Calculated properties

## Sc2SeTe2 in R-3m
DFT-LDA results
density of states N(E) averaged over approximately EF ± 0.2 eV: 0.132 states/eV per atom

## AlB2-type chromium diboride, (11-20) facet, 7.4 Å thin film
r2SCAN meta-GGA results
density of states N(E) averaged over approximately EF ± 0.2 eV: 0.457 states/eV per atom
near-EF spin polarization: 41.55 %
largest atomic spin magnetic moment: 1.680 μ_B

## rhombohedral antimony in R-3m, (0001) facet, 14.7 Å thin film
DFT (PBE) results
density of states N(E) averaged over approximately EF ± 0.2 eV: 0.119 states/eV per atom

## Fe2CoPd in P4/mmm, (110) facet, 3.8 Å thin film
revPBE results
density of states N(E) averaged over approximately EF ± 0.2 eV: 0.866 states/eV per atom
largest atomic spin magnetic moment: 2.972 μ_B

## YHg in Pm-3m, (110) facet, 15.6 Å thin film
DFT (PBEsol) results
density of states N(E) averaged over approximately EF ± 0.2 eV: 1.165 states/eV per atom

## AuTlSe2 in I-4m2, (100) facet, 3.7 Å thin film
DFT (PBEsol) results
remark: doubtful: the cells may differ in a second way, such as a distortion that only some of them made, so their differences needn't come from the stated change
density of states N(E) averaged over approximately EF ± 0.2 eV: 1.233 states/eV per atom

## Na2CdSi in F-43m, (110) surface, 9.9 Å film
r2SCAN meta-GGA results
remark: doubtful
density of states N(E) averaged over approximately EF ± 0.2 eV: 0.039 states/eV per atom

## NiPdGe2 in Pmn2_1, (100) facet, 5.3 Å thin film
r2SCAN meta-GGA results
density of states N(E) averaged over approximately EF ± 0.2 eV: 0.401 states/eV per atom

## TiNbCN in R3m, (11-20) surface, 7.7 Å film
DFT (PBEsol) results
density of states N(E) averaged over approximately EF ± 0.2 eV: 0.463 states/eV per atom

## LiAg, slab cut parallel to the (110) plane, roughly 13 Å in thickness, outermost Li sites occupied by Ti
DFT (PBE) results
remark: doubtful
density of states N(E) averaged over approximately EF ± 0.2 eV: 0.760 states/eV per atom

## TaNbN2 in P-6m2, (11-20) facet, 5.9 Å thin film
DFT (PBEsol) results
density of states N(E) averaged over approximately EF ± 0.2 eV: 0.625 states/eV per atom

## CoFe in P2_1/m, (010) facet, 16.0 Å thin film
DFT (PBE) results
density of states N(E) averaged over approximately EF ± 0.2 eV: 0.896 states/eV per atom
near-EF spin polarization: -66.83 %
largest atomic spin magnetic moment: 2.802 μ_B